formula  symmetry  system  theory  remark  result  measured
tetragonal MgO2 (magnesium oxide)  P4_2/mnm, No. 136  -  DFT-PBEsol  -  density of electronic states g(E) within roughly 0.2 eV on either side of the Fermi level 1.625 states/eV per atom  -
rocksalt CeC  -  -  PBE+D3  -  density of electronic states g(E) within roughly 0.2 eV on either side of the Fermi level 0.820 states/eV per atom; average Fermi velocity 2.835 10⁵ m/s  -
monoclinic Pd3NiGe4 (palladium nickel germanide)  Pm, No. 6  at a pressure of 5 GPa  DFT-PBEsol  -  density of electronic states g(E) within roughly 0.2 eV on either side of the Fermi level 0.268 states/eV per atom  -
gray tin (Sn)  -  -  DFT (r2SCAN)  -  density of electronic states g(E) within roughly 0.2 eV on either side of the Fermi level 0.030 states/eV per atom; Hill-averaged shear modulus G_H 25.11 GPa; E_VRH 63.06 GPa; elastic stiffness constant C11 66.73 GPa; elastic stiffness constant C12 31.18 GPa; elastic stiffness constant C44 31.65 GPa  C11 69 GPa (gray tin, 300 K), C12 29 GPa (diamond), C44 36 GPa (gray tin (α), single crystal); Sn (I41/amd): shear modulus 18.4 GPa (cast); Sn (β, I41/amd): Young's modulus 49.9 GPa (293 K)
trigonal YMn2Sb2 (yttrium manganese antimonide)  P-3m1, No. 164  -  DFT-PBEsol  -  density of electronic states g(E) within roughly 0.2 eV on either side of the Fermi level 0.646 states/eV per atom; maximum spin magnetic moment on a single atom 3.440 Bohr magnetons  -
MAB phase AlMo2B2  -  -  DFT-PBE  -  density of electronic states g(E) within roughly 0.2 eV on either side of the Fermi level 0.387 states/eV per atom  -
CoPd3B2  Fmm2  -  DFT-PBE  -  density of electronic states g(E) within roughly 0.2 eV on either side of the Fermi level 0.629 states/eV per atom; spin polarisation near the Fermi level -32.74 %; maximum spin magnetic moment on a single atom 1.297 Bohr magnetons  -
orthorhombic ZrTa2WC4 (zirconium tantalum tungsten carbide)  Cmmm, No. 65  +3% isotropic strain within the (010) plane  DFT-PBEsol  -  density of electronic states g(E) within roughly 0.2 eV on either side of the Fermi level 0.335 states/eV per atom  -
rhombohedral Ti4WC5 (titanium tungsten carbide)  R-3m, No. 166  -  rSCAN  -  density of electronic states g(E) within roughly 0.2 eV on either side of the Fermi level 0.212 states/eV per atom  -
orthorhombic GeSiCSn  Pmm2, No. 25  at a pressure of 4.5 GPa  DFT-PBE  -  density of electronic states g(E) within roughly 0.2 eV on either side of the Fermi level 0.247 states/eV per atom; average Fermi velocity 8.656 10⁵ m/s  -
monoclinic intermetallic VPtNi  C2/c, No. 15  -  DFT-PBEsol  -  density of electronic states g(E) within roughly 0.2 eV on either side of the Fermi level 0.778 states/eV per atom  -
trigonal CrPtSe4 (chromium platinum selenide)  P-3m1, No. 164  -  DFT (LDA)  -  density of electronic states g(E) within roughly 0.2 eV on either side of the Fermi level 0.400 states/eV per atom; spin polarisation near the Fermi level 62.32 %; maximum spin magnetic moment on a single atom 2.504 Bohr magnetons  -
rhombohedral NaMg2As2 (sodium magnesium arsenide)  R-3m, No. 166  -  rev-vdW-DF2  -  density of electronic states g(E) within roughly 0.2 eV on either side of the Fermi level 0.326 states/eV per atom; polarization-averaged intraband plasma energy 3.234 eV; intraband plasma frequency ω_p (E ∥ ab) 1.696 eV; Drude plasma frequency for light polarized along c 5.062 eV; ρ_0λ averaged over transport directions 27.51 10⁻¹⁶ Ω m²; product of resistivity and electron mean free path in the ab plane 67.87 10⁻¹⁶ Ω m²  -
tetragonal intermetallic LaAgPb5  P4/mmm, No. 123  +1.5% biaxial strain parallel to (001), zero out-of-plane strain  DFT-PBE  -  density of electronic states g(E) within roughly 0.2 eV on either side of the Fermi level 0.481 states/eV per atom; average in-plane normal stress (+ tensile, − compressive) 1.195 GPa  -
rhombohedral Hf3NbN4 (hafnium niobium nitride)  R-3m, No. 166  -3% isotropic strain within the (0001) plane  RPBE  doubtful  density of electronic states g(E) within roughly 0.2 eV on either side of the Fermi level 0.357 states/eV per atom  -
trigonal intermetallic Nb3W2Mo  P3m1, No. 156  [11-20] axis strained uniaxially by -1.6%  revPBE  -  density of electronic states g(E) within roughly 0.2 eV on either side of the Fermi level 0.642 states/eV per atom  -
orthorhombic intermetallic Nb3Mo3PtAl  Pmm2, No. 25  -0.75% isotropic strain within the (100) plane  DFT-PBEsol  -  density of electronic states g(E) within roughly 0.2 eV on either side of the Fermi level 1.110 states/eV per atom; strain energy per atom 3.023 meV atom⁻¹; average in-plane normal stress (+ tensile, − compressive) -3.594 GPa  -
hexagonal Zr6NiTe2 (zirconium nickel telluride)  P-62m, No. 189  -  optB88-vdW  -  density of electronic states g(E) within roughly 0.2 eV on either side of the Fermi level 0.587 states/eV per atom  -
orthorhombic ZrTiNiSi3 (zirconium titanium nickel silicide)  Amm2, No. 38  -  WC  -  density of electronic states g(E) within roughly 0.2 eV on either side of the Fermi level 0.741 states/eV per atom  -
Ti2SiGe  C2/m  -  RPBE  -  density of electronic states g(E) within roughly 0.2 eV on either side of the Fermi level 0.519 states/eV per atom  -
rhombohedral intermetallic Li2AuCuCd4  R3m, No. 160  lattice parameters set to Li2AuAgCd4 values  RPBE  -  density of electronic states g(E) within roughly 0.2 eV on either side of the Fermi level 0.303 states/eV per atom  -
cubic LaB6 (lanthanum boride)  Pm-3m, No. 221  [001] axis strained uniaxially by +0.75%  DFT (r2SCAN)  -  density of electronic states g(E) within roughly 0.2 eV on either side of the Fermi level 0.124 states/eV per atom; strain energy per atom 0.833 meV atom⁻¹; uniaxial stress (tension positive) 3.608 GPa  -
orthorhombic Hf2Ti3C2N3  Imm2, No. 44  -1% isotropic strain within the (001) plane  DFT (LDA)  -  density of electronic states g(E) within roughly 0.2 eV on either side of the Fermi level 0.349 states/eV per atom  -
beta-Ti  -  -  AM05  -  density of electronic states g(E) within roughly 0.2 eV on either side of the Fermi level 2.171 states/eV per atom; average Fermi velocity 3.095 10⁵ m/s  -
monoclinic TaSi3C2Ge2  Pm, No. 6  [100] axis strained uniaxially by +0.8%  DFT-PBE  -  density of electronic states g(E) within roughly 0.2 eV on either side of the Fermi level 0.179 states/eV per atom  -
TiTaO4  Cmmm  -  WC  -  density of electronic states g(E) within roughly 0.2 eV on either side of the Fermi level 0.510 states/eV per atom; spin polarisation near the Fermi level 48.07 %; maximum spin magnetic moment on a single atom 0.461 Bohr magnetons  -
monoclinic intermetallic RhAgCu4  Cm, No. 8  -  DFT-PBE  -  density of electronic states g(E) within roughly 0.2 eV on either side of the Fermi level 0.487 states/eV per atom  -
tetragonal Ti2CN  P4/mmm, No. 123  lattice parameters set to Zr2CN values  AM05  -  density of electronic states g(E) within roughly 0.2 eV on either side of the Fermi level 0.424 states/eV per atom; average Fermi velocity 4.811 10⁵ m/s  -
trigonal GaIn2NAs2  P3m1, No. 156  -  DFT (r2SCAN)  -  density of electronic states g(E) within roughly 0.2 eV on either side of the Fermi level 0.093 states/eV per atom  -
cubic intermetallic V6PtPd  Pm-3, No. 200  -  DFT-PBEsol  -  density of electronic states g(E) within roughly 0.2 eV on either side of the Fermi level 1.400 states/eV per atom; Hill-averaged shear modulus G_H 96.88 GPa; E_VRH 254.6 GPa; elastic stiffness constant C11 407.9 GPa; elastic stiffness constant C12 138.1 GPa; elastic stiffness constant C44 77.45 GPa  -
Ta2Ru3Co3  Pmmm  -  LAK  -  density of electronic states g(E) within roughly 0.2 eV on either side of the Fermi level 0.955 states/eV per atom  -
orthorhombic RbRu2Ge2 (rubidium ruthenium germanide)  Fddd, No. 70  -1% isotropic strain within the (100) plane  DFT-PBE  doubtful  density of electronic states g(E) within roughly 0.2 eV on either side of the Fermi level 0.479 states/eV per atom  -